## GaP (gallium phosphide) (F-43m, no. 216), recoiling Ga atom, 144-atom cell, T = 0 K, struck atom bound to 4 P atoms, initial momentum tilted about 3° from [111] and 3° from the direction of a bonding partner, P atom 2.4 Å forward along the recoil axis at a lateral offset of 0.1 Å
r²SCAN molecular dynamics results
remark: not checked against measurements
excess energy of the relaxed damaged cell over the undamaged cell following a recoil of 14.3 eV: 7.16 eV

## Si3N4 (silicon nitride), recoiling Si atom, β-Si3N4 structure, PKA coordinated by 4 N, 182-atom supercell, 0 K, recoil direction ~3° from [0001] and 31° from the direction to a bonded neighbor, impact parameter 0.1 Å with the Si atom 2.9 Å ahead
r²SCAN molecular dynamics results
remark: not checked against measurements
excess energy of the relaxed damaged cell over the undamaged cell following a recoil of 106 eV: 19.10 eV

## InGaZnO4 (IGZO), recoiling O atom, layered, ordered Ga/Zn sites, lattice constants b < a < c, 2 Ga + 2 Zn neighbours, 182 atoms, T = 0 K, PKA direction [1 -0.3 -0.75], 42° from the nearest bond direction, impact parameter 0.3 Å on the O atom 2.6 Å along the path, single run with E_PKA = 24.8 eV
PBEsol on r²SCAN geometries results
remark: not checked against measurements
total formation energy of the relaxed residual defects: 5.29 eV

## InP (F-43m), recoiling P atom, bonded to 4 In, 144-atom cell at 0 K, kicked along [0.17 -1 0.01], 48° from pointing at a bonded neighbour, on a line that passes 1.7 Å from the In atom 4.6 Å ahead, one trajectory after a recoil of 15.7 eV
r2SCAN results
remark: not checked against measurements
total formation energy of the relaxed residual defects: 4.98 eV